Simulation summary

r2SCAN meta-GGA predicts that BaTa2O6 (P-31m) has an E_f of -3.3 eV/atom.
r2SCAN meta-GGA predicts that AgCuHgGeS4 (I-4) has an E_f of -0.3 eV/atom.
r2SCAN+rVV10 predicts that Rb2LiDyBr6 (Fm-3m) has an E_f of -2.0 eV/atom.
r2SCAN+rVV10 predicts that ZrSb (P63/mmc) has an E_f of -0.8 eV/atom.
r2SCAN+rVV10 predicts that Sc4SbTe3 (P63/mmc) has an E_f of -1.3 eV/atom.
r2SCAN+rVV10 predicts that monoclinic LaTaO4 (P21/c) has an E_f of -3.6 eV/atom.
r2SCAN meta-GGA gives Ba2Zr2O5 (P4/mmm) an E_f of -3.2 eV/atom.
r2SCAN meta-GGA gives Hf20V20C30F (C2/m) (nonmagnetic calculation) an E_f of -0.9 eV/atom.
r2SCAN meta-GGA gives half-Heusler MnPtSn (F-43m) an E_f of -0.6 eV/atom.
DFT (PBEsol) predicts that Cs2Cd3Te4 (Ibam) has an E_f of -0.7 eV/atom.
r2SCAN+rVV10 predicts that LaGaSe2 (Pm) has an E_f of -1.6 eV/atom.
r2SCAN meta-GGA predicts that Th3Cu4P4O2 (I4/mmm) has an E_f of -1.6 eV/atom.
r2SCAN meta-GGA predicts that Sn2Te3 (R-3m) has an E_f of -0.2 eV/atom.
DFT (PBEsol) gives W3Re (Fm-3m) an E_f of 0.1 eV/atom.
r2SCAN meta-GGA gives PdAs2O6 (P-31m) an E_f of -1.1 eV/atom.
r2SCAN meta-GGA predicts that La6Au2C (P21/c) has an E_f of -0.5 eV/atom.